Calculated properties

- sinoite (Si₂N₂O), O_N–Hᵢ, charge -1, spin 1/2, about C1 symmetry, nucleus: O with 2 Si at 1.66 to 1.76 Å, 1.76 Å from the atom with the most spin: r2SCAN on HSE06 geometries (remark: this charge is never the stable one) nuclear quadrupole coupling constant of ¹⁷O 3.34 MHz, ∫(ρ↑ − ρ↓) dV over the atom's Voronoi cell 0.192 electrons
- bixbyite In2O3 in Ia-3, Ge on In's site next to N on O's site, charge +1, spin 1/2, on the In site with 6 O at a mean 2.18 Å, about C1 symmetry, nucleus: O with 4 In at 2.14 to 2.23 Å, 2.85 Å from the atom with the most spin: r2SCAN on HSE06 geometries (remark: this charge is never the stable one) nuclear quadrupole coupling constant of ¹⁷O 1.01 MHz, ∫(ρ↑ − ρ↓) dV over the atom's Voronoi cell 0.045 electrons
- polar orthorhombic HfO₂ in Pca2₁, N_O, charge +2, spin 1/2, on the O site with 3 Hf at a mean 2.10 Å, about C1 symmetry, nucleus: O with 4 Hf at 2.13 to 2.28 Å, 2.49 Å from the atom with the most spin: r2SCAN on HSE06 geometries (remark: the electron may be partly the host's own) nuclear quadrupole coupling constant of ¹⁷O -1.48 MHz, ∫(ρ↑ − ρ↓) dV over the atom's Voronoi cell 0.015 electrons
- HfZrO4 in Pc, Ga on Hf's site, polar orthorhombic phase, Hf and Zr in alternate (001) planes, charge 0, spin 1/2, about C1 symmetry, nucleus: O with 2 Hf at 2.02 to 2.23 Å and 1 Zr at 2.17 Å, 2.61 Å from the atom with the most spin: r2SCAN on HSE06 geometries (remark: a lower, rearranged state exists) nuclear quadrupole coupling constant of ¹⁷O 1.78 MHz, ∫(ρ↑ − ρ↓) dV over the atom's Voronoi cell 0.098 electrons